Simulation summary

When the reaction Ru(C2H5)Cp(CO)2* → Ru(C2H5)Cp(CO)* + CO* on Ru(10-11) is calculated with optB88-vdW//rev-vdW-DF2 (remark: the same calculation in rev-vdW-DF2 missed its lab check; the saddle is mainly another motion than the bond's breaking), the energy barrier for the surface reaction from the adsorbed initial state is 0.25 eV. When a Zn atom (bonded to 4 O; 3.83 Å from the defect) at interstitial H (charge -1; as H on metal; nearest metals Ga at 1.7 Å, In at 2.1 Å, Zn at 3.5 Å, Ga at 3.6 Å and Ga at 3.8 Å) in amorphous In-Ga-Zn-O (In:Ga:Zn = 1:2:1) is calculated with LAK on r2SCAN geometries (remark: such values missed their lab check; a learned potential made the glass; usually not the lowest form at this charge; includes a lasting rearrangement of the glass), the ⁶⁷Zn NMR quadrupolar coupling parameter C_Q is 27.0 MHz. We ran rev-vdW-DF2 on the band of the wag of NH2 bonded to Mo and N (one mode per cell) at the reacting site after the step N2H4 → NHNH2* + H* (N2H4 dissociates at a bond to H) on bare Mo(110) (1.1 nm² cell) (remark: not checked against measurements; the product may have lower forms) and found that its IR band intensity per simulation cell (electric field along the surface normal) is 21 km/mol. When an indium-for-gallium substitution neighboring the gallium vacancy (In(Ga)–V(Ga)) in wurtzite GaN (μ_tot(q = -1) = 2 μB, μ_tot(q = -2) = 1 μB, q = -2 in a metastable atomic configuration) is calculated with HISS (remark: from an extrapolated curve; such barriers missed their lab check, and real ones can be far lower), the classical electron capture barrier at charge -1 from the configuration coordinate diagram is 0.37 eV and the classical activation energy for hole capture at charge -2, from the CC diagram is 1.10 eV. When an aluminum-for-silicon substitution neighboring interstitial hydrogen (Al(Si)–H(i)) in Si2N2O in Cmc21 (global-minimum configuration found for each charge state) is calculated with DD-r2SCAN (remark: not checked against measurements), the Ω_rel at q = 0 is 4.2 Å^3, the biaxial strain coefficient of the formation energy, (001) plane, tensile strain positive, charge state q = 0 is -68 meV/% and the ∂E_form/∂ε for [100] uniaxial loading with free lateral relaxation, tensile strain positive, charge 0 is -34 meV/%. We ran DD-PBE0 on HSE06 geometries on Pd on Al's site in α-Al2O3 in R-3c (charge -1, spin 1, about C3 symmetry, nucleus: Al with 6 O at 1.81 to 1.99 Å, 3.56 Å from the atom with the most spin, mean of 3 alike) and found that its ²⁷Al nuclear quadrupole coupling constant (NQCC) is -4.38 MHz and its spin-up minus spin-down electron count in the atom's Voronoi cell is 0.002 electrons. When an O atom (bonded to 4 In; 2.55 Å from the defect) at interstitial H (charge -1; as H on metal; nearest metals In at 1.8 Å, In at 2.1 Å, In at 2.8 Å, In at 3.1 Å and In at 3.2 Å) in amorphous In-Zn mixed oxide with a molar In-to-Zn ratio of 5:1 is calculated with HSE06 on r2SCAN geometries (remark: such values missed their lab check; a learned potential made the glass; usually not the lowest form at this charge), the ¹⁷O quadrupole coupling constant (C_Q) is -2.32 MHz. We ran r2SCAN+rVV10 on Ru(EtCp)2 adsorbed on hydroxylated wurtzite ZnO(0001), with 5.6 bridging OH per nm² (molecular adsorption, coverage 0.92 nm⁻²) (remark: not checked against measurements; the slab has an unscreened polarization field) and found that its adsorption energy E_ads (negative = exothermic) is -1.16 eV. We ran HSE06 on r2SCAN geometries on In_B substitutional defect at a 90° Shockley partial with B core in BAs in F-43m (Burgers vector 1/6⟨112⟩, line along ⟨110⟩, glide plane (111), core structure: glide set, with the double-period reconstruction, one defect per 13.5 Å of line) (remark: the same calculation in r2SCAN missed its lab check in Si) and found that its dislocation binding energy for a Fermi level 0.13 eV above the valence band maximum, positive if attractive is 1.58 eV and its dislocation binding energy for a Fermi level 0.98 eV above the valence band maximum, positive if attractive is 1.49 eV. We ran DFT-HSE06 on oxygen vacancy in amorphous In–W–Zn–O (In:W:Zn = 3:1:2) (averaged over 5 sites whose O site has 2 In and 2 Zn neighbours, Fermi energy at the CBM, μ taken from ½O2) (remark: a learned potential made the glass; not checked against measurements; single trapped electrons weren't searched, and may be lower in hybrids; some of its traps are shallow in r2SCAN, and may ionise in a larger cell; at some sites another trap is over 1 eV lower) and found that its formation energy in charge state 0 is 3.32 eV. When one triplet O2 molecule in Hf2Si2O5N2 glass (lowest-energy site in one cell, centered 2.63 Å from the nearest atom of the pristine glass, shortest O–O contact 2.66 Å) is calculated with r2SCAN on r2SCAN+rVV10 geometries (remark: not checked against measurements; a learned potential made the glass; the search can miss sites where the gas takes an electron or reacts), the incorporation energy E_inc (free-gas reference, negative means bound) is 0.22 eV. We ran r2SCAN+rVV10 on one He atom in Y2Si2O7 glass (at one cell's bottleneck, in a ring of 3 Y and 3 O atoms, centred 1.88 Å from the nearest atom of the undisturbed glass, closest contact He to O 2.09 Å, at the transition state) (remark: a learned potential made the glass; bonds of the glass change) and found that its q_Bader(He) is -0.04 e, its maximum atomic displacement of the glass is 0.95 Å and its distortion energy of the glass matrix is 0.32 eV.